First-principles data

| Formula | Symmetry | Case | Method | Remark | Result |
|---|---|---|---|---|---|
| SiTeS | P2_1/c | temperature: 600, bands: hse06, doping: 19 | Boltzmann transport at a constant relaxation time (r2SCAN's bands fitted to HSE06's, with spin-orbit coupling) | - | p-type Seebeck coefficient S (10¹⁹ cm⁻³, 600 K, CRTA) 560 uV/K; transport effective mass at a hole density of 10¹⁹ cm⁻³ and 600 K 4.77 m_e; Fermi surface complexity factor at a hole concentration of 10¹⁹ cm⁻³ and 600 K 0.7; (S²σ)_max for hole doping (CRTA, τ = 10 fs, T = 600 K) 14.3 μW/(cm K²); peak thermoelectric power factor (PF) for holes along the most favourable axis at 600 K with a constant relaxation time of 10 fs 19.4 μW/(cm K²); peak σS² along the most favourable axis relative to σS² along the least favourable axis at equal p-type doping (600 K) 2.1 |
| germanium ditelluride | P-3m1 | - | Meep, on r2SCAN | - | wire-grid extinction ratio (ER) at λ = 365 nm 23.0 dB; transmittance of the wire-grid polariser at a wavelength of 365 nm 72 % |
| LaCuZn | Imma | - | r²SCAN | - | total magnetic moment per atom 0.00 Bohr magnetons per atom |
| NaPb2BiO6 | R3 | - | r²SCAN | - | shear modulus μ 43 GPa; modulus of elasticity 112 GPa |
| clinopyroxene manganese metagermanate | - | - | Boltzmann equation in r2SCAN+U | without scattering by spins | κ_lat anisotropy ratio (max/min) at 300 K from BTE calculations using r2SCAN with a Hubbard U correction 1.70; lattice thermal conductivity along the least conductive direction at 300 K (BTE, r2SCAN+U) 4.47 W/(m K); directionally averaged κL at 300 K (BTE, r2SCAN+U) 5.53 W/(m K); κl,avg at T = 300 K and grain size d = 20 nm from r²SCAN+U 2.57 W/(m K) |
| Ti2Be2Ga | Cmmm | - | r²SCAN | - | frequency of the highest optical mode at q = 0 neglecting LO–TO splitting 654 cm-1; lowest optic-mode frequency ω_opt,min 169 cm-1; RMS phonon frequency 363 cm-1 |
| Cu2HgGeTe3S | Cm | - | r2SCAN+rVV10 | - | E_f -0.17 eV per atom |
| OsSn | P213 | temperature: 300, grain: 50, mass of: Os, mass: 101.1 | Boltzmann equation in r2SCAN, with Os's mass set to 101.1 | - | orientationally averaged lattice thermal conductivity κ_lat with boundary scattering in 50 nm grains and the mass of one element changed (r²SCAN-BTE, T = 300 K) 2.92 W/(m K) |